First-principles data

## Y2Sc4Ge3O2 in I4/mmm
hybrid DFT (HSE06) results
electronic density of states near the Fermi level (within about 0.4 eV): 0.413 states/eV per atom

## Au2Ag3Zn6 in C2/m, (100) surface, 6.2 Å film
r2SCAN+SOC results
remark: doubtful: it includes the strain energy of another functional's geometry
surface energy σ: 0.77 J m⁻²

## indium pyrosilicate (In2Si2O7) in C2/m, Nb-on-Si substitution (Nb_Si), 25% Nb-doped
DFT (PBEsol) results
computed largest gap near EF: 2.312 eV
computed energy of the lowest unoccupied state relative to the highest occupied state: 0.000 eV

## RbNaSe in P4/nmm
PET-OMAD-S (machine-learned potential) results
B0: 20 GPa

## Ca2RuRhO6 in C2/m
hybrid DFT (HSE06) results
remark: doubtful: it includes the strain energy of another functional's geometry
formation enthalpy: -1.81 eV/atom

## lanthanum cobaltate (LaCoO3) in Pnma, (100) slab, 8.0 Å thick
DFT (r2SCAN) results
total magnetic moment per atom: 0.50 μ_B/atom

## Pd2Au6Al in C2/m
DFT (PBEsol) results
B0: 174 GPa

## W3MoC2 in P2/m, neutral W monovacancy (V_W) (site 1 of 3), 36 atoms/cell
hybrid DFT (HSE06) results
electronic density of states near the Fermi level (within about 0.4 eV): 0.393 states/eV per atom